{"formula": "CaPS3", "sg": "P21/c, no. 14", "xc": "PBEsol", "calculated max. energy gap near EF [eV]": 2.936, "calculated E_LUMO − E_HOMO [eV]": 2.936}
{"formula": "Hf3CrAl2C2", "sg": "P3m1, no. 156", "case": "neutral N interstitial defect, 32 atoms per supercell", "xc": "PBEsol+DMFT", "maximum long-time d-shell magnetic moment in the paramagnetic phase [μB]": 0.954, "maximum instantaneous local moment of a d shell [μB]": 2.225}
{"formula": "Sc5IrIn4 (110) surface", "sg": "P4/mmm, no. 123", "case": "8.9 Å slab", "xc": "r²SCAN", "remark": "doubtful", "DOS within ~0.2 eV of EF [states/eV per atom]": 0.743}
{"formula": "V2AuS4 (100) surface", "sg": "Imm2, no. 44", "case": "6.3 Å slab", "xc": "HSE06", "remark": "doubtful: it includes the strain energy of another functional's geometry", "surface energy σ [J/m²]": 0.87}
{"formula": "HfTi2N2", "sg": "Immm, no. 71", "xc": "PBEsol", "bulk modulus B0 [GPa]": 214}
{"formula": "LaO2", "sg": "C2/m, no. 12", "case": "P incorporated on the O sublattice (5-fold site), 1 out of 36", "xc": "HSE06", "a [Å]": 6.870, "cell length b [Å]": 4.092, "unit-cell edge length c [Å]": 6.760, "average nearest-neighbor distance at the doped site [Å]": 1.609, "per-atom volume change ΔV/V0 [%]": 1.929}
{"formula": "EuTa2O6", "sg": "P4/mmm", "case": "neutral Ta-on-Eu antisite, 36-atom cell", "xc": "PBEsol", "average outward movement of the atoms coordinating the defect site [Å]": -0.106, "largest host-atom relaxation distance [Å]": 0.352}
{"formula": "AlBNP (11-20) surface", "sg": "P3m1, no. 156", "case": "7.9 Å slab", "xc": "LDA", "E_vac − E_VBM [eV]": 5.38}
{"formula": "Ti4Al5", "sg": "I4/mmm, no. 139", "xc": "r2SCAN+rVV10", "DOS within ~0.4 eV of EF [states/eV per atom]": 0.726}
{"formula": "orthorhombic perovskite YbCrO3", "case": "neutral O vacancy (4-fold site), 40-atom cell, chemical potentials of the pure elements", "xc": "PBEsol", "formation energy [eV]": 5.74}
{"formula": "EuGa (001) surface", "sg": "C2/m, no. 12", "case": "10.5 Å slab", "xc": "BEEF-vdW", "DOS within ~0.2 eV of EF [states/eV per atom]": 1.030, "near-EF spin polarization [%]": 30.97, "maximum local spin moment [μB]": 6.675}
{"formula": "SrScIn", "case": "(100) film, about 7 Å thick (on the ordered crystal's own axes), with Mg for the outermost In", "xc": "r²SCAN", "E_vac − EF [eV]": 3.06}
{"formula": "GaAl3SbPAs2", "sg": "Amm2, no. 38", "xc": "vdW-DF3-opt2", "directional harmonic mean hole mass ⟨1/mh*⟩⁻¹ [m0]": 0.161}
{"formula": "IrSi (100) surface", "sg": "P21/c, no. 14", "case": "16.8 Å slab", "xc": "optPBE-vdW", "calculated E_gap [eV]": 0.00}
{"formula": "CrF5", "sg": "Pbcm, no. 57", "case": "vanadium incorporated on the Cr sublattice, 1 out of 4", "xc": "HSE06", "calculated E_LUMO − E_HOMO [eV]": 2.979, "total spin moment ms of the cell [μB]": 3, "maximum local spin moment [μB]": 0.903}
{"formula": "Ba2VO4", "sg": "P21/c, no. 14", "case": "Cl incorporated on the O sublattice (site 3 of 4), 1 out of 16", "xc": "HSE06", "remark": "doubtful", "calculated max. energy gap near EF [eV]": 2.521}